Ra3Sc2O5I2 (space group I4/mmm, No. 139) was studied in HSE06+D3, where its volume equals 21.1 Å^3/atom.